Calculated properties

When the LaI$_{2}$Cl (100) surface [I4/m] is calculated with r2SCAN meta-GGA, the surface energy is 0.07 J/m².
We ran r2SCAN meta-GGA on the (10-12) surface of Hf2W3Al [P63/mmc] and found that its surface energy is 2.77 J/m².
We ran HSE06 hybrid DFT on Ba$_{2}$SnP$_{2}$Te [Pnma] and found that its theoretical least direct gap is 0.76 eV and its theoretical band gap with spin-orbit coupling is 0.76 eV.
We ran r2SCAN meta-GGA on Ni$_{9}$Be$_{2}$Ge$_{4}$ [I$\bar{4}$2m] and found that its volume is 11.1 Å³ per atom.
When KMg$_{4}$P$_{3}$ [Cmcm] is calculated with r2SCAN meta-GGA, the volume is 22.6 Å³ per atom.
When Ni$_{5}$Mn$_{2}$O$_{8}$ [Immm] is calculated with r2SCAN+U, the bulk modulus is 178 GPa.
When NaHf$_{5}$Ti$_{2}$Si$_{7}$Te$_{7}$ [C2/c] is calculated with r2SCAN meta-GGA, the density is 6.49 g/cm³, the energy above competing phases is 44 meV/atom, the cohesive energy is 4.90 eV/atom and the states at Fermi level is 0.28 per eV per atom.
When the (101) surface of CsMo2O6 [Cmmm] is calculated with r2SCAN meta-GGA, the work function is 3.27 eV.